{"compound": "CuCl* + * → Cu* + Cl* on Al-terminated θ-CuAl₂(001), with * a surface site", "method": "optB88-vdW//rev-vdW-DF2", "remark": "this method puts whole depositions too far uphill; the surface itself rearranges", "reaction energy for separately adsorbed reactants and products [eV]": -0.05}